Q: What does DFT-r2SCAN give for orthorhombic CaLaCuS$_{3}$ (Pnma)?
A: The quadrupole coupling size (La) is 30.9 MHz, the highest NQR line (La) is 6.61 MHz, the field gradient Vzz (Cu) is -2.09 ×10²¹ V/m², the field gradient's asymmetry (Cu) is 0.24, the quadrupole coupling size (Cu) is 11.1 MHz and the highest NQR line (Cu) is 5.61 MHz.

Q: What does r2SCAN+rVV10 give for monoclinic RbLiInI$_{3}$ (P2$_{1}$/m)?
A: The quadrupole coupling size (Li) is 0.035 MHz, the highest NQR line (Li) is 0.020 MHz, the field gradient Vzz (In) is -3.67 ×10²¹ V/m², the field gradient's asymmetry (In) is 0.23, the quadrupole coupling size (In) is 68.5 MHz and the highest NQR line (In) is 11.4 MHz.

Q: What does r2SCAN+rVV10 give for monoclinic HfTaSe$_{4}$ (C2/m)?
A: The quadrupole coupling size (Ta) is 1077 MHz and the highest NQR line (Ta) is 227 MHz.

Q: What does DFT-r2SCAN give for tetragonal Ba$_{2}$Mn$_{3}$As$_{2}$O$_{2}$ (I4/mmm)?
A: The quadrupole coupling size (As) is 8.65 MHz, the highest NQR line (As) is 4.37 MHz, the field gradient Vzz (O) is 5.01 ×10²¹ V/m², the field gradient's asymmetry (O) is 0.73, the quadrupole coupling size (O) is 3.10 MHz and the highest NQR line (O) is 0.858 MHz.

Q: What does DFT-r2SCAN give for monoclinic Hf$_{2}$ZrNiPd$_{3}$As$_{4}$ (Pm)?
A: The quadrupole coupling size (Ni) is 8.30 MHz and the highest NQR line (Ni) is 4.29 MHz.

Task: estimate the DFT-r2SCAN result for La4Ru2Pd (Fdd2).
Answer: quadrupole coupling size (Pd) 104 MHz and highest NQR line (Pd) 28.8 MHz

Q: What does r2SCAN+rVV10 give for tetragonal Ba$_{4}$AlP$_{4}$ (P4$_{2}$/nmc)?
A: The quadrupole coupling size (Al) is 1.32 MHz, the highest NQR line (Al) is 0.397 MHz, the field gradient Vzz (P) is -1.82 ×10²¹ V/m² and the field gradient's asymmetry (P) is 0.97.

Q: What does DFT-r2SCAN give for tetragonal HfRh$_{7}$As$_{2}$ (I4/mmm)?
A: The quadrupole coupling size (As) is 19.6 MHz and the highest NQR line (As) is 9.78 MHz.

Q: What does r2SCAN+rVV10 give for trigonal Cs$_{3}$H$_{2}$I (P$\bar{3}$m1)?
A: The quadrupole coupling size (I) is 110 MHz and the highest NQR line (I) is 33.0 MHz.

Task: estimate the DFT-r2SCAN result for cubic Sr$_{3}$Ni$_{4}$Ge$_{4}$ (I$\bar{4}$3m).
Answer: quadrupole coupling size (Ni) 0.459 MHz, highest NQR line (Ni) 0.230 MHz, field gradient Vzz (Ge) -8.21 ×10²¹ V/m², field gradient's asymmetry (Ge) 0.00, quadrupole coupling size (Ge) 38.9 MHz and highest NQR line (Ge) 6.48 MHz

Q: What does DFT-r2SCAN give for orthorhombic SrCaAuSi$_{3}$ (Fmmm)?
A: The quadrupole coupling size (Ca) is 0.476 MHz and the highest NQR line (Ca) is 0.091 MHz.

Q: What does r2SCAN+rVV10 give for monoclinic Li$_{2}$Tl$_{3}$InI$_{6}$ (C2/m)?
A: The quadrupole coupling size (In) is 49.3 MHz and the highest NQR line (In) is 8.05 MHz.

Q: What does r2SCAN+U give for Cu3Cr4O12 (Im-3)?
A: The quadrupole coupling size (Cr) is 14.9 MHz, the highest NQR line (Cr) is 8.27 MHz, the field gradient Vzz (O) is -10.4 ×10²¹ V/m², the field gradient's asymmetry (O) is 0.50, the quadrupole coupling size (O) is 6.44 MHz and the highest NQR line (O) is 1.85 MHz.

Task: estimate the DFT-r2SCAN result for hexagonal GdMgAu (P$\bar{6}$2m).
Answer: quadrupole coupling size (Mg) 2.04 MHz and highest NQR line (Mg) 0.594 MHz

Q: What does DFT-r2SCAN give for PdAlO2 (R-3m)?
A: The quadrupole coupling size (O) is 3.54 MHz and the highest NQR line (O) is 1.06 MHz.

Task: estimate the DFT-r2SCAN result for orthorhombic YHfCo$_{2}$Zn (Imm2).
Answer: quadrupole coupling size (Zn) 22.6 MHz and highest NQR line (Zn) 6.26 MHz

Task: estimate the DFT-r2SCAN result for monoclinic AlVO$_{4}$ (C2/m).
Answer: quadrupole coupling size (V) 3.01 MHz and highest NQR line (V) 0.626 MHz

Task: estimate the r2SCAN+rVV10 result for C12H18BrN4O3Re (P-1).
Answer: quadrupole coupling size (Br) 36.4 MHz and highest NQR line (Br) 19.7 MHz

Task: estimate the DFT-r2SCAN result for monoclinic SrCa$_{2}$MgF$_{8}$ (P2/m).
Answer: quadrupole coupling size (Ca) 1.34 MHz, highest NQR line (Ca) 0.284 MHz, field gradient Vzz (Mg) 1.58 ×10²¹ V/m², field gradient's asymmetry (Mg) 0.63, quadrupole coupling size (Mg) 7.62 MHz and highest NQR line (Mg) 2.14 MHz

Task: estimate the DFT-r2SCAN result for orthorhombic ScZr$_{14}$Nb (Amm2).
Answer: quadrupole coupling size (Nb) 8.99 MHz and highest NQR line (Nb) 1.39 MHz

Task: estimate the DFT-r2SCAN result for hexagonal Ti$_{3}$Co$_{2}$In$_{3}$ (P$\bar{6}$2m).
Answer: quadrupole coupling size (Co) 26.5 MHz, highest NQR line (Co) 5.68 MHz, field gradient Vzz (In) -9.11 ×10²¹ V/m², field gradient's asymmetry (In) 0.76, quadrupole coupling size (In) 170 MHz and highest NQR line (In) 27.0 MHz

Task: estimate the r2SCAN+U result for triclinic CsMnP$_{6}$O$_{18}$ (P$\bar{1}$).
Answer: quadrupole coupling size (Mn) 23.3 MHz and highest NQR line (Mn) 6.82 MHz

Task: estimate the DFT-r2SCAN result for orthorhombic TiTaZn$_{4}$ (Pmmm).
Answer: quadrupole coupling size (Ta) 3785 MHz and highest NQR line (Ta) 811 MHz

Task: estimate the DFT-r2SCAN result for hexagonal Lu$_{2}$O$_{2}$Se (P6$_{3}$/mmc).
Answer: quadrupole coupling size (O) 1.19 MHz, highest NQR line (O) 0.357 MHz, field gradient Vzz (Se) 6.72 ×10²¹ V/m² and field gradient's asymmetry (Se) 0.00